First-principles data

Sn2PdCa8 (No. 12) / r2SCAN meta-GGA / mean Bader charge on calcium atoms: 1.18 e / mean Bader charge on palladium atoms: -3.85 e / mean Bader charge on tin atoms: -2.80 e
Y2Se2S (No. 63) / r2SCAN shifted to the HSE06 gap / index of refraction for a-polarized light (589 nm): 2.99 / RI at 589 nm (along b): 2.87 / index of refraction along c at a wavelength of 589 nm: 2.85
Pd5B (No. 8) / r2SCAN meta-GGA / absorption cross section per unit volume of a small sphere in water from 400 to 700 nm: 18 μm²/μm³ / absorption cross section per unit volume of a small sphere in water from 700 to 1350 nm: 3.9 μm²/μm³
Ru5VSc2Si2 (No. 127) / r2SCAN meta-GGA / 3d-projected local density of states at the Fermi level per eV per scandium atom: 0.25 / 3d-projected local density of states at the Fermi level per eV per vanadium atom: 0.27 / 4d-projected local density of states at the Fermi level per eV per ruthenium atom: 0.56 / 3p-projected local density of states at the Fermi level per eV per silicon atom: 0.16
Ti2IrPd5 (Pbam) / r2SCAN meta-GGA / worst-axis ρ_0λ: 26.8 ×10⁻¹⁶ Ω m²
ZnPd3La2Sb4 (No. 115) / r2SCAN meta-GGA / intraband plasma frequency: 3.06 eV / root mean square (RMS) electron velocity on the Fermi surface: 5.51 ×10⁵ m/s / ρ_0 × λ: 33.0 ×10⁻¹⁶ Ω m² / minimum plasma frequency: 1.46 eV / largest principal plasma frequency: 3.60 eV / ρλ product along the best axis: 24.9 ×10⁻¹⁶ Ω m²
AuRh2Y3 (No. 123) / r2SCAN meta-GGA / bulk modulus B: 107 GPa
Ba3Y3ScSe8 (R-3m) / r2SCAN+rVV10 / 5d-projected local density of states at the Fermi level per eV per barium atom: 0.47 / 4d-projected local density of states at the Fermi level per eV per yttrium atom: 0.62 / 3d-projected local density of states at the Fermi level per eV per scandium atom: 0.65 / 4p-projected local density of states at the Fermi level per eV per selenium atom: 0.042
Ga3RuTi2 (No. 194) / r2SCAN meta-GGA / mean Bader charge on titanium atoms: 1.21 e / mean Bader charge on ruthenium atoms: -1.42 e / mean Bader charge on gallium atoms: -0.33 e
Sc5Fe2Cu (I4/mcm) / r2SCAN with spin–orbit coupling / magnetization due to electron spin: 0.11 T
NaFeSe2O8 (No. 12) / r2SCAN+U / DOS effective mass m_d* of the conduction band: 12 m_0 / electron effective density of states (Nc) at 300 K: 1.1e+21 cm^-3 / gap to the next-higher conduction band in the same spin channel: 0.12 eV / hole effective mass: 3.1 m_0 / density of states effective mass of holes: 4.4 m_0 / valence band effective density of states N_v at 300 K: 2.3e+20 cm^-3
PuCs2Br6 (No. 225) / r2SCAN+rVV10 / distance to the convex hull: 14 meV atom⁻¹ / cohesive energy per atom: 3.46 eV atom⁻¹ / mass density: 5.01 g/cc / ΔH_f (incl. SOC): -1.916 eV atom⁻¹; vs experiment: formation enthalpy = -1697.4 kJ/mol (single crystal, 298.15 K)